Compound; Symmetry; Functional; Result
KRhSeS; R3m; r2SCAN shifted to the HSE06 gap; "refractive index at 589 nm (across c) 3.71; refractive index at 589 nm (along c) 2.91"
(PCl4)(Cl3); P-421m; r2SCAN+rVV10 shifted to the HSE06 gap; "refractive index at 589 nm (across c) 1.99; refractive index at 589 nm (along c) 1.83"
Li2SrPaCl8; Cmmm; r2SCAN+rVV10 shifted to the HSE06 gap; "refractive index at 589 nm (along a) 1.66; refractive index at 589 nm (along b) 1.71; refractive index at 589 nm (along c) 1.69"
Na2Li2ZrO4; C2/m; r2SCAN shifted to the HSE06 gap; "refractive index at 589 nm (at 25° from a) 1.72; refractive index at 589 nm (along b) 1.78; refractive index at 589 nm (at 63° from c) 1.84"
Ca3SeO6; R-3; r2SCAN shifted to the HSE06 gap; "refractive index at 589 nm (across c) 1.83; refractive index at 589 nm (along c) 1.81"
U2O3Br4; C2/m; r2SCAN+rVV10 shifted to the HSE06 gap; "refractive index at 589 nm (along b) 1.95; refractive index at 589 nm (at 31° from c) 1.96; refractive index at 589 nm (at 13° from a) 2.17"
Ag5SbS4; Immm; r2SCAN shifted to the HSE06 gap; "refractive index at 589 nm (along a) 4.06; refractive index at 589 nm (along b) 3.82; refractive index at 589 nm (along c) 3.85"
Cs3ScSe3; C2/m; r2SCAN+rVV10 shifted to the HSE06 gap; "refractive index at 589 nm (at 32° from c) 1.98; refractive index at 589 nm (along b) 2.06; refractive index at 589 nm (at 45° from a) 2.09"
Hg3OCl2; P-1; r2SCAN+rVV10 shifted to the HSE06 gap; "refractive index at 589 nm (at 43° from b) 2.08; refractive index at 589 nm (at 30° from c) 2.24; refractive index at 589 nm (at 32° from a) 2.60"
LiBiPt2O4; P4/nmm; r2SCAN shifted to the HSE06 gap + spin-orbit coupling; "refractive index at 589 nm (across c) 4.05; refractive index at 589 nm (along c) 3.57"
C4H4CuN4O6; Pmna; r2SCAN+rVV10 shifted to the HSE06 gap; "refractive index at 589 nm (along a) 1.72; refractive index at 589 nm (along b) 1.75; refractive index at 589 nm (along c) 1.83"
Li2PbSnBr6; R3; r2SCAN+rVV10 shifted to the HSE06 gap; "refractive index at 589 nm (across c) 2.25; refractive index at 589 nm (along c) 2.20"